Calculated properties

Task: estimate the r2SCAN+rVV10//rev-vdW-DF2 result for the reaction NbF5* → NbF4* + F* on Si-terminated NbSi2(10-12) precovered with 7.8 Cl per nm² (1.53 nm² cell) (remark: the same calculation in rev-vdW-DF2 missed its lab check on clean surfaces' barriers; the surface itself rearranges; the layer rearranges into a lower form than its reference; the layer has a lower arrangement that the search missed; counts from the reactant's rearranged layer).
Answer: activation energy from the adsorbed reactant 0.27 eV

Q: What does r2SCAN with HSE06 band edges + a polaron self-interaction correction give for sodium at the zinc position in Mg1 O2 Zn1 [Pmc2_1, #26] (chemically ordered alloy) (remark: such peaks were too low in GaN; this method missed its lab check on levels)?
A: The emission maximum assuming radiative electron capture by a center of charge 0 is 1.88 eV.

Q: What does RPBE//rev-vdW-DF2 give for the reaction Cu(C2H5)* + H* → Cu* + C2H6* on Al/Cu-terminated θ-CuAl2(101)?
A: The ΔE‡ from the separately adsorbed reactants is 1.00 eV.

Q: What does TASK on r2SCAN geometries give for AlAs (F-43m) with 6.25% of the As atoms replaced by Ge (1.4×10²¹ cm⁻³) (periodic charge-neutral doping, pristine r2SCAN lattice constants, SOC not included) (remark: not checked against measurements)?
A: The average energy of the Ge p-derived valence-band level, referenced to the valence band maximum is -0.53 eV, the bottom of the Ge p level in the valence band (above the valence band edge) is -0.73 eV, the top of the Ge-p-derived valence-band states above the valence band maximum is -0.21 eV, the filling fraction of the Ge p level lying in the VB is 99 % and the share on Ge of the Ge p level in the valence band is 32 %.

Q: What does r2SCAN give for an O atom (bonded to 1 In, 2 Ga and 1 Zn; 3.68 Å from the defect) at an O vacancy (charge +2; the missing O was bonded to 2 Ga and 1 Zn; nearest metals Ga at 2.0 Å, Ga at 2.3 Å, Ga at 2.6 Å, Zn at 2.7 Å and In at 3.4 Å) in amorphous In-Ga-Zn-O (In:Ga:Zn = 1:4:1) (remark: not checked against measurements; a learned potential made the glass; includes a lasting rearrangement of the glass; without the cell's charged background, about 0.2 eV higher per unit of positive charge; with the core hole its sign may differ)?
A: The initial-state ΔBE(O 1s) vs. the O mean in the defect-free film is 0.01 eV and the O 1s BE shift (initial state only, same atom, defective minus pristine) is 0.05 eV.

Task: estimate the DD-RSH-CAM result for Ta on Si's site in ZrSiO4 [I41/amd] (remark: this method missed its lab check on levels).
Answer: ZPL position for hole capture by a center of charge 0 6.13 eV, reorganization energy for hole capture by the q = 0 defect 1.37 eV, ⟨ħω⟩ (h⁺ capture, initial q = 0) 77 meV, lower limit on the Huang–Rhys factor for hole capture by a center of charge 0 17.8, classical barrier for nonradiative hole capture in charge state 0 4.15 eV and photoluminescence peak energy for radiative recombination of a valence-band hole with the defect in charge state 0 4.77 eV

Q: What does RPBE ΔSCF on r2SCAN+rVV10 geometries give for a C atom (bonded to 2 H, O and C) of intact adsorbed EtOH on pristine tantalum (110) substrate (adsorbate coverage of 0.81 per nm²) (remark: not checked against measurements; at best metastable, as a reacted form is lower)?
A: The core-level C 1s binding-energy shift (relative to C bonded to 2 H, O and C in gaseous EtOH, after adding the adsorbate-free surface's work function) is -1.10 eV.

Task: estimate the HISS result for phosphorus at the silicon position in sinoite (Si2N2O) (total spin moment of 0 μB in the -1 charge state and 1 μB in the -2 charge state) (remark: it has rearranged away from the named sites; one charge is never the lowest (negative U); one vibration describes it poorly; the carrier changes its orbital on the way; such barriers missed their lab check, and real ones can be far lower).
Answer: classical barrier for electron capture at charge state -1 (configuration-coordinate diagram) 0.58 eV

Q: What does a mean-field microkinetic model on r2SCAN+rVV10//rev-vdW-DF2 (worse than guessing on published processes) give for thermal ALD of Ti5Si3 on Si/Ti-terminated Ti5Si3(0001) from TiCl4, then SiH2I2 (doses: 10 Pa for 2 s then 100 Pa for 10 s, with 5 s purges) (remark: this model missed its lab check; some by-products' volatility is assumed; no growth of Ti5Si3, with solid TiCl3 favoured; that may be false, as this functional puts deposition too far uphill)?
A: The net Si deposition per ALD cycle at 100 °C is 0.00 atoms/nm² and the net Ti deposition per ALD cycle at 100 °C is 0.00 atoms/nm².

Q: What does r2SCAN with HSE06 band edges give for an interstitial iron atom in ferroelectric LiTaO3 [R3c, #161] (at the chemical-potential limit giving the lowest formation energy, Δμ(Fe) = 0 eV (elemental reference)) (remark: a lower state may be missing; the guest may have taken a host atom's site; not checked against measurements)?
A: The E_f(q = +3, EF = E_VBM) is -9.02 eV, the E_f(q = +2, EF = E_VBM) is -5.73 eV, the E_f(q = +1, EF = E_VBM) is -1.24 eV and the formation energy ΔEf with the Fermi level at the center of the bandgap is -0.86 eV.

Q: What does r2SCAN on HSE06 geometries give for the complex formed by yttrium at the aluminum position and carbon at the oxygen position in sapphire (Al2O3) (charge 0, spin 1, about C1 symmetry, nucleus: Y with 5 O at 2.06 to 2.33 Å and 1 C at 2.35 Å, part of the defect, 2.35 Å from the atom with the most spin) (remark: the isotropic part lacks core polarization)?
A: The isotropic part of the ⁸⁹Y hyperfine tensor is -31.1 MHz and the axial component b of the ⁸⁹Y hyperfine tensor (where A∥ = a + 2b) is -5.12 MHz.

Task: estimate the r2SCAN on HSE06 geometries result for the complex formed by an aluminum monovacancy and zirconium at the aluminum position in wurtzite AlN [P6_3mc, #186] (charge +1, spin 3/2, about Cs symmetry, nucleus: N with 3 Al at 1.87 to 1.89 Å, with the most spin, mean of 2 alike) (remark: the ground state is unsure).
Answer: ¹⁴N nuclear quadrupole coupling constant 5.40 MHz and Voronoi spin population of the atom 0.812 electrons